monoclinic ZrO2 in P21/c, N on O's site next to Sc on Zr's site, charge +1, spin 1/2, on the O site with 3 Zr at a mean 2.09 Å, about C1 symmetry, nucleus: Zr with 7 O at 2.04 to 2.29 Å, 3.11 Å from the atom with the most spin
functional: DD-PBE0 on HSE06 geometries
⁹¹Zr quadrupole coupling constant CQ: -36.1 MHz
spin density integrated over the atom's Voronoi cell: 0.012 electrons